compound & case & method & remark & quadrupole coupling C_Q of ¹¹⁵In [MHz] & field-gradient asymmetry η \\
\hline
a-InGaZnO4 (cooling rate 3 K/ps) & In atom (neighbours O at 2.03, 2.13, 2.16, 2.22 and 2.29 Å; nearest metal Zn at 3.07 Å; 2.91 Å from the defect) at interstitial H (charge +1; as a hydroxyl; nearest metals Zn at 2.4 Å, Zn at 2.4 Å, In at 2.6 Å, Zn at 2.7 Å and In at 2.9 Å) & LAK on r2SCAN geometries & such values missed their lab check, which had only other elements; a learned potential made the glass & -257 & 0.62 \\